{"compound": "short-circuited Mo(110)/Pca2_1-ZrO2(001)/Mo(110) heterostructure", "system": "8 cation planes thick, bcc Mo strained to fit the film, abrupt single-domain model, polarization counted from cubic fluorite, polarized from bottom to top, with one O moved from the film's outermost layer into the electrode at the bottom interface, one per 80 Å², neutral cell", "method": "PBEsol on r²SCAN+rVV10 geometries", "remark": "the same calculation in r2SCAN+rVV10 missed its lab check", "net energy of relocating that O atom into the electrode [eV]": 2.88}
{"compound": "(001)-oriented polar orthorhombic Hf0.5Zr0.5O2 (space group Pca2_1) between short-circuited titanium-terminated TiN(111) electrodes", "system": "8 cation planes thick, ordered alloy, rock-salt TiN strained to fit the film, abrupt single-domain model, polarization counted from cubic fluorite, polarized from bottom to top, with one O moved from the film's outermost layer into the electrode at the top interface, one per 79 Å², neutral cell", "method": "spin-polarized r²SCAN+rVV10 on geometries relaxed without spin", "remark": "the same calculation in r2SCAN+rVV10 missed its lab check; an electrode reconstructed; the defect may be spread over several sites; the film became distorted at an interface", "net energy of relocating that O atom into the electrode [eV]": 0.35}
{"compound": "short-circuited W(110)/Pca2_1-HfO2(001)/W(110) heterostructure", "system": "8 cation planes thick, bcc W strained to fit the film, abrupt single-domain model, polarization counted from cubic fluorite, polarized from bottom to top, with one O moved from the film's outermost layer into the electrode at the bottom interface, one per 79 Å², neutral cell", "method": "PBEsol on r²SCAN+rVV10 geometries", "remark": "the same calculation in r2SCAN+rVV10 missed its lab check", "net energy of relocating that O atom into the electrode [eV]": 3.21}
{"compound": "Pca2_1-phase Hf0.5Zr0.5O2(001) slab between two ZrN(001) contacts held at the same potential", "system": "8 cation planes thick, ordered alloy, rock-salt ZrN strained to fit the film, abrupt single-domain model, polarization counted from cubic fluorite, polarized from bottom to top, with one O moved from the film's outermost layer into the electrode at the top interface, one per 53 Å², neutral cell", "method": "RPBE on r²SCAN+rVV10 geometries", "remark": "the same calculation in r2SCAN+rVV10 missed its lab check", "net energy of relocating that O atom into the electrode [eV]": 3.05}
{"compound": "(001)-oriented polar orthorhombic ZrO2 (space group Pca2_1) between short-circuited titanium-terminated TiN(111) electrodes", "system": "8 cation planes thick, rock-salt TiN strained to fit the film, abrupt single-domain model, polarization counted from cubic fluorite, polarized from bottom to top, with one O moved from the film's outermost layer into the electrode at the top interface, one per 80 Å², neutral cell", "method": "PBEsol on r²SCAN+rVV10 geometries", "remark": "the same calculation in r2SCAN+rVV10 missed its lab check; an electrode reconstructed; the defect may be spread over several sites", "net energy of relocating that O atom into the electrode [eV]": -0.40}
{"compound": "short-circuited Rh(110)/Pca2_1-Hf0.5Zr0.5O2(001)/Rh(110) heterostructure", "system": "8 cation planes thick, ordered alloy, fcc Rh strained to fit the film, abrupt single-domain model, polarization counted from cubic fluorite, polarized from bottom to top, with one O moved from the film's outermost layer into the electrode at the bottom interface, one per 79 Å², neutral cell", "method": "PBEsol with a finer k-mesh on r²SCAN+rVV10 geometries", "remark": "the same calculation in r2SCAN+rVV10 missed its lab check; an electrode reconstructed; the defect may be spread over several sites", "net energy of relocating that O atom into the electrode [eV]": 2.96}